Computed values

gas-phase dissociation Hf(OMe)4(OH2) → Hf(OMe)4 + H2O
functional: PBE0-D3(BJ)//ωB97X-D3(BJ)
remark: not checked against measurements
D_0: 0.37 eV

ZrO2 (polar orthorhombic, Pca2_1) co-doped with Gd on 12.5% and Ti on 6.25% of cation sites, with charge-compensating vacancies on 3.12% of the O sublattice, zero external stress, one Zr26Gd4Ti2O62 SQS supercell, one domain, index 1 for the long axis and 3 for the polar axis, pointing along P relative to fluorite
functional: r²SCAN
remark: not checked against measurements; the polar phase is strongly distorted
elastic constant C44: 70 GPa
elastic constant C55: 61 GPa
elastic constant C66: 80 GPa

oxidation by aqueous HO2⁻ of the Ge–Ge bond in germanium modeled as a Ge(OH)3–GeH3 cluster, 3 additional explicit water molecules, 1 M etchant, stepwise oxidation
functional: PBE0-D3(BJ)/SMD//B3LYP-D4
remark: this method missed its lab check; the change with temperature is unreliable; ωB97M-V's barriers for Ge and SiGe are far above those from measured etch rates
log10 of the per-bond transition state theory rate in s⁻¹ at 80 °C in 1 M etchant: 2.5

carbon (C) (No. 227), point defect F_C, most stable configuration of each charge state
functional: HSE
minimum principal component of the elastic dipole tensor for q = 0 (positive = expansive): 17.4 eV
intermediate principal elastic dipole component, charge 0 (sign convention: positive = expansive): 17.4 eV
maximum eigenvalue of the elastic dipole tensor P_ij for q = 0 (positive = expansive): 26.1 eV

gas-phase dissociative ionization e⁻ + ZnMe(SiH3) → ZnMe + SiH3⁺ + 2 e⁻
functional: ωB97M-V//ωB97X-D3(BJ)
remark: not checked against measurements
thermochemical threshold at 0 K: 11.00 eV

2H-molybdenum disulphide, point defect Hf_Mo
functional: HSE
upper limit of the stable charge-state range: 0.00 e
lowest stable charge state: -2 e

clean (0001) surface of cobalt, surface Co atom (bonded to H and 9 Co, and to S of the adsorbate; 0.1 Å above the adsorbate-free surface's top heavy atom) beside reacted PhSH (split into C6H5S (on Co) and H (on Co)), at a coverage of 1.19/nm²
functional: PBEsol ΔSCF on r2SCAN+rVV10 geometries
remark: its lab check passed, but had no case like this; its calibration, in a metal, may not carry over; other products may be lower; about the mean of a spin-split line
E_B(Co 2p3/2) (E_F = 0, calibrated to one experimental line): 778.23 eV

the gas-phase dissociative electron attachment e⁻ + PHMe2 → PHMe + CH3⁻
functional: ωB97M-V//ωB97X-D3(BJ)
remark: not checked against measurements
thermochemical threshold at 0 K: 3.06 eV

Al(C2H5)3 adsorbed on an aluminum-terminated γ-TiAl(110) slab
functional: rev-vdW-DF2
remark: this method missed its lab check on binding energies; some starts fell apart, so it may be short-lived
harmonic-oscillator adsorption free energy at 10 Pa, 200 °C: 0.32 eV
harmonic-oscillator adsorption free energy at 10 Pa, 300 °C: 0.62 eV
harmonic-oscillator adsorption free energy at 10 Pa, 400 °C: 0.92 eV

4H-silicon carbide, B_C–B_Si complex, most stable configuration of each charge state
functional: r²SCAN
remark: not checked against measurements
transition level ε(0/-) measured from the VBM: 1.03 eV
pressure coefficient of ε(0/-1) − E_V: -7 meV/GPa
pressure dependence of the (0/-1) level depth below E_C, d(E_C − E_T)/dP: 9 meV/GPa

O2* on Si-terminated HfSi(210) (cell axes b < c < a)
functional: rev-vdW-DF2
remark: some starts fell apart, so it may be short-lived
ZPE change on adsorption: 0.03 eV
net Bader charge of the adsorbate: -1.20 e
adsorption-induced work function change at a coverage of one adsorbate per 1.07 nm²: 0.38 eV
highest-frequency harmonic mode of the adsorbate: 802 cm-1

amorphous InGaZnO4, Ga atom (bonded to 4 O; 2.87 Å from the defect) at an O vacancy (charge +2; the missing O was bonded to 1 Ga and 2 Zn; nearest metals Zn at 2.0 Å, Zn at 2.0 Å, Ga at 2.6 Å, Ga at 2.9 Å and In at 3.7 Å)
functional: HSE06 on r2SCAN geometries
remark: such values missed their lab check; a learned potential made the glass; includes a lasting rearrangement of the glass
⁷¹Ga quadrupole coupling constant (C_Q): -26.7 MHz

SiO2 on polar 4H-SiC surfaces, Si atom (bonded to 4 O at 1.61 to 1.62 Å; 4.2 Å from the defect's centre; 5.1 Å into the amorphous SiO2 from the interface at the C face (000-1) of 4H-SiC) at interstitial H (charge +1; 3.8 Å into the amorphous SiO2 from the interface at the Si face (0001) of 4H-SiC) in a stack
functional: r2SCAN ΔSCF on HSE06 geometries
remark: atoms' shifts narrowly missed their lab check; one small model of the interface; a bond of the stack has broken; the frozen core made Si's shifts 12% too large in test molecules
Si 2p chemical shift relative to the same atom in the absence of the defect: 0.45 eV

decomposition of adsorbed Ti(NH)Br2 to adsorbed TiBr2 and adsorbed NH on N/Ti-terminated TiN(100)
functional: rev-vdW-DF2
remark: the saddle has no imaginary mode on a rigid slab; the barrier may be too low, as DFT didn't follow the whole path
length of the breaking Ti-N bond in the transition state: 3.43 angstrom
net atomic Bader charges summed over the adsorbate in the transition state: -0.90 e
zero-point energy correction to the forward activation energy: -0.01 eV

H2S adsorbed on bare tetragonal W2N(001), of the β-Mo2N type, coverage 0.68 per nm², reacted: split into S (on W) and 2 × H (on W), 2 S-H bonds opened
functional: vdW-DF2
remark: the same calculation in r2SCAN+rVV10 missed its lab check; the product may have another structure in this method; the clean slab may have lower forms; the surface is metastable, as it has a lower form; other products may be lower
reaction energy for chemisorption from the gas, with reaction at the surface (negative = exothermic): -3.21 eV

polar o-phase of HfO2 (Pca2₁), (101)-oriented layer strained biaxially by +1%, whole-crystal polarization flip in which oxygen goes through the planes of metal atoms, by way of Pbcm
functional: GGA-PBEsol
remark: the same calculation in r2SCAN+rVV10 missed its lab check; real films switch at far lower fields
E_c,int from the path's maximum slope, forward direction: 19.0 MV/cm
intrinsic switching field from the maximum slope of the energy path, backward: 19.0 MV/cm